First-principles data

compound  case  functional  remark  result
decomposition of surface-bound SiH₃SiH₂SiH₂ to surface-bound SiH₂SiH₂ and SiH₃ on silicon-terminated Mo₅Si₃(110)  -  harmonic transition-state theory on rev-vdW-DF2  this method missed its lab check on barriers; a bond is so stretched that an adsorbate may be little more than its pieces  log10 k_f(200 °C) in s⁻¹ 9.7; log10 k_f(300 °C) in s⁻¹ 10.2; log10 k_f(400 °C) in s⁻¹ 10.5
the reaction SiCl2N(C(CH3)(NCH(CH3)2))(CH(CH3)2)* → iPr-amd* + SiCl2* on Co/Si-terminated CoSi2(110)  iPr-amd: N,N'-diisopropylacetamidinate  harmonic transition-state theory on r2SCAN+rVV10//rev-vdW-DF2  the same calculation in rev-vdW-DF2 missed its lab check on barriers  log10 k_f(200 °C) in s⁻¹ 7.9; log10 k_f(300 °C) in s⁻¹ 8.9; log10 k_f(400 °C) in s⁻¹ 9.6; lg(k_rev/s⁻¹) at 300 °C, site-normalised, unit coverages 4.4